Crystal	Case	Method	Remark	Areal density of O(film)–Ti(electrode) contacts [per nm²]	Smallest interatomic separation between film-side O and electrode-side Ti [Å]	Mean interfacial bond length between film O and electrode Ti [Å]	Areal density of Hf(film)–Ti(electrode) contacts [per nm²]	Smallest interatomic separation between film-side Hf and electrode-side Ti [Å]	Mean interfacial bond length between film Hf and electrode Ti [Å]
orthorhombic (Pca2_1) HfO<sub>2</sub>(001) ferroelectric capacitor with Ti-terminated TiN(111) electrodes at zero bias	8 cation planes thick, rock-salt TiN strained to fit the film, abrupt single-domain model, polarization counted from cubic fluorite, with 1/2 O removed and 1/2 F added for each outermost cation at its top interface, polarized toward the top interface, at the interface that the polarization points away from	r2SCAN+rVV10	not checked against measurements	22.9	2.07	2.16	28.0	2.91	3.45